Calculated properties

With DFT (PBEsol), we obtain for orthorhombic PdCoSbAs (Pmm2, no. 25) (ε_biax = +1.2% in the (001) plane) a calculated band gap of 0.00 eV.
Calculations on orthorhombic ordered Ge0.5Si0.5O2 (Cmmm, no. 65) (+2% uniaxial strain parallel to [100]) with GLLB-SC yield a m_e* of 0.38 m_0.
Calculations on A15 Zr3Au (Pm-3n) with DFT (PBE) yield a wavenumber of the lowest-lying optical phonon at the Brillouin zone centre (negative if imaginary) of 85.13 cm⁻¹.
In experiments on InN (P63mc), the Vickers hardness is 11.2 GPa and the Debye temperature is 660 K (calorimetric, fit over narrow temperature range, heat capacity Debye fit). Calculations on cubic InN with r2SCAN meta-GGA yield a H_V (empirical estimate) of 8.330 GPa, a longitudinal sound velocity v_l (polycrystalline) of 5.578 km/s, a polycrystalline shear wave velocity of 2.843 km/s and a Debye temperature from elastic wave velocities of 379.0 K.